Simulation summary

crystal & symmetry & system & theory & remark & result \\
\hline
PtZrSi & Pnma & +3.6% shear deformation between [001] and [010] & optB88-vdW & - & E(ε) − E(0) 7.036 meV per atom; shear stress σs 3.693 GPa \\
ordered CdS₀.₅Se₀.₅ & Cm & +4.5% shear deformation between [100] and [010] & Stillinger-Weber (force field) & - & E(ε) − E(0) 5.638 meV per atom; shear stress σs 1.532 GPa \\
tetragonal CuI & - & uniaxial strain ∥ [110]: +1% & PBE+D3(BJ) & - & E(ε) − E(0) 0.017 meV per atom; σ_uniaxial (tensile > 0) 0.026 GPa \\
Sc2HfO5 & Cmc21 & -3.6% uniaxial strain along [100], other dimensions held & MACE-MPA-0 (machine-learned potential) & - & E(ε) − E(0) 13.92 meV per atom; σ_uniaxial (tensile > 0) -9.177 GPa \\
3C-SiC & F-43m & +1.5% uniaxial strain along [110] & Vashishta (force field) & - & E(ε) − E(0) 2.361 meV per atom; σ_uniaxial (tensile > 0) 4.834 GPa \\
Sc₂AgNaTe₂Se₂ & P4/mmm & +1.8% shear deformation between [110] and [001] & PET-OMat-S (machine-learned potential) & - & E(ε) − E(0) 0.430 meV per atom; shear stress σs 0.318 GPa \\
ordered In₀.₅Ga₀.₅N & Cm & +1.8% shear deformation between [100] and [010] & GFN1-xTB (tight binding) & - & E(ε) − E(0) 0.506 meV per atom; shear stress σs 0.601 GPa \\
ordered Si₀.₅Ge₀.₅C & P-6m2 & under biaxial strain of -1.5% in the (10-10) plane & GFN1-xTB (tight binding) & - & E(ε) − E(0) 4.132 meV per atom; ⟨σ∥⟩ (tension positive) -2.453 GPa \\
NiIrMnNb & Pmm2 & uniaxial strain ∥ [100]: +0.5% & MACE-MPA-0 (machine-learned potential) & - & E(ε) − E(0) 0.204 meV per atom; σ_uniaxial (tensile > 0) 0.914 GPa \\
GeSi2N4 & Pm & -1% uniaxial strain along [010] & DFT (LDA) & - & E(ε) − E(0) 1.846 meV per atom; σ_uniaxial (tensile > 0) -4.829 GPa \\
ordered MoSe₁.₅Te₀.₅ & P3m1 & under biaxial strain of +1.6% in the (0001) plane & PBE+D3(BJ) & - & E(ε) − E(0) 6.291 meV per atom; ⟨σ∥⟩ (tension positive) 3.074 GPa \\
PbSiAs₂ & R3m & (0001) in-plane biaxial strain of +1.5%, no out-of-plane cell relaxation & PBE+D3(BJ) & - & E(ε) − E(0) 2.235 meV per atom; ⟨σ∥⟩ (tension positive) 0.831 GPa \\
MoSeTe & - & isolated sheet, under an in-plane biaxial strain of +1.2% & DFT (LDA) & - & E(ε) − E(0) 3.311 meV per atom; mean in-plane stress (σxx + σyy)/2 (negative in compression) 1.494 N/m \\
TiBaO₃ & Amm2 & under biaxial strain of -0.5% in the (001) plane & PET-OMAD-S (machine-learned potential) & - & E(ε) − E(0) 0.671 meV per atom; ⟨σ∥⟩ (tension positive) -1.704 GPa \\
Ge2SeS & Pmc21 & +2.4% biaxial strain in the (001) plane & rev-vdW-DF2 & - & E(ε) − E(0) 7.041 meV per atom; ⟨σ∥⟩ (tension positive) 2.008 GPa \\
GaIn₂As₃ & I-4m2 & under biaxial strain of -3% in the (001) plane & PET-OMAD-S (machine-learned potential) & - & E(ε) − E(0) 12.14 meV per atom; ⟨σ∥⟩ (tension positive) -2.484 GPa \\
Sr2TiMnO6 & P4/mmm & +1.5% shear strain between [110] and [001] & PET-OMat-S (machine-learned potential) & not the ground state & E(ε) − E(0) 0.891 meV per atom; shear stress σs 1.583 GPa \\
BiCsF₆ & R-3 & under biaxial strain of +1% in the (0001) plane & PET-OMat-S (machine-learned potential) & - & E(ε) − E(0) 0.264 meV per atom; ⟨σ∥⟩ (tension positive) 0.171 GPa \\
Cu₂Ru₄Ta₃Ti₃ & P-3m1 & under biaxial strain of -2.4% in the (0001) plane & PET-OMAD-S (machine-learned potential) & - & E(ε) − E(0) 16.91 meV per atom; ⟨σ∥⟩ (tension positive) -7.771 GPa \\
ordered CdS₀.₇₅Te₀.₂₅ & P3m1 & under biaxial strain of -1.2% in the (0001) plane & DFT-PBEsol & - & E(ε) − E(0) 2.459 meV per atom; ⟨σ∥⟩ (tension positive) -1.082 GPa \\
ZrSiO₄ & P6₃mc & under biaxial strain of +2% in the (0001) plane & rigid-ion Morse (force field) & - & E(ε) − E(0) 7.989 meV per atom; ⟨σ∥⟩ (tension positive) 2.680 GPa \\
AlCl₃ & - & isolated sheet, under an in-plane biaxial strain of +2% & PET-MAD-S 1.6+D3(BJ) (machine-learned potential) & - & E(ε) − E(0) 5.516 meV per atom; mean in-plane stress (σxx + σyy)/2 (negative in compression) 1.114 N/m \\
AlGa₂PAs₂ & P3m1 & uniaxial strain ∥ [0001]: -1.2% & PW91 & - & E(ε) − E(0) 1.363 meV per atom; σ_uniaxial (tensile > 0) -1.591 GPa \\
zinc-blende CdTe & - & uniaxial strain ∥ [111]: -2.4% & DFT-r2SCAN & - & E(ε) − E(0) 3.444 meV per atom; σ_uniaxial (tensile > 0) -1.209 GPa \\